## hafnium boride HfB$_{2}$ (P6/mmm, hexagonal), vacancy-assisted zirconium migration, Hf-site substitutional–vacancy pair, vacancy also on the Hf site
r²SCAN results
remark: not checked against measurements; may not be converged with the cell's size
impurity–vacancy binding energy (positive if attractive): 0.00 eV

## palladium silicide Pd$_{2}$Si (P-62m, hexagonal), vacancy-assisted rhenium migration, Pd-site substitutional–vacancy pair, vacancy also on the Pd site
optB86b-vdW on r2SCAN geometries results
remark: not checked against measurements
impurity–vacancy binding energy (positive if attractive): 0.32 eV

## molybdenum carbide Mo$_{2}$C (Pbcn, orthorhombic), vacancy-assisted potassium migration, substituting for Mo, with an Mo vacancy partner, cell setting a < c < b
PBEsol on r2SCAN geometries results
remark: not checked against measurements
impurity–vacancy binding energy (positive if attractive): 2.46 eV

## TiAlN2 (I41/amd), In migration by the vacancy mechanism, an ordered alloy, on N's site, paired with a vacancy of N
optB86b-vdW on r2SCAN geometries results
remark: not checked against measurements
impurity–vacancy binding energy (positive if attractive): 1.47 eV

## niobium silicide NbSi$_{2}$ (P6$_{2}$22, hexagonal), vacancy-assisted chromium migration, Nb-site substitutional–vacancy pair, vacancy also on the Nb site
RPBE on r2SCAN geometries results
remark: not checked against measurements
impurity–vacancy binding energy (positive if attractive): 0.25 eV

## Ti2AlN (P63/mmc), V migration by the vacancy mechanism, on Al's site, paired with a vacancy of Al
r²SCAN results
remark: not checked against measurements
impurity–vacancy binding energy (positive if attractive): 0.03 eV

## MoC (P-6m2), Bi migration by the vacancy mechanism, on Mo's site, paired with a vacancy of Mo
optB86b-vdW on r2SCAN geometries results
remark: not checked against measurements; the host rearranges differently round the pair and the lone vacancy
impurity–vacancy binding energy (positive if attractive): 1.46 eV

## Ti$_{2}$CN (I4$_{1}$/amd, tetragonal), vacancy-assisted iridium migration, alloy with ordered site occupancy, diffusing atom at a Ti lattice site, forming a pair with a missing Ti atom
optB86b-vdW on r2SCAN geometries results
remark: not checked against measurements
impurity–vacancy binding energy (positive if attractive): 0.37 eV

## RuTi intermetallic (Pm-3m, cubic), vacancy-assisted chromium migration, Ru-site substitutional–vacancy pair, vacancy also on the Ru site
r²SCAN results
remark: not checked against measurements
impurity–vacancy binding energy (positive if attractive): -0.11 eV

## RuSi (Pm-3m), Ag migration by the vacancy mechanism, on Ru's site, paired with a vacancy of Ru
optB86b-vdW on r2SCAN geometries results
remark: not checked against measurements; may not be converged with the cell's size
impurity–vacancy binding energy (positive if attractive): 0.30 eV

## NiAl (Pm-3m), Ca migration by the vacancy mechanism, on Al's site, paired with a vacancy of Al
PBEsol on r2SCAN geometries results
remark: not checked against measurements; in the lowest pair an atom of Ni has filled the Al vacancy and left its own site empty
impurity–vacancy binding energy (positive if attractive): 0.65 eV

## Mo$_{3}$Al intermetallic (Pm-3n, cubic), vacancy-assisted palladium migration, Mo-site substitutional–vacancy pair, vacancy also on the Mo site
optB86b-vdW on r2SCAN geometries results
remark: not checked against measurements
impurity–vacancy binding energy (positive if attractive): 0.99 eV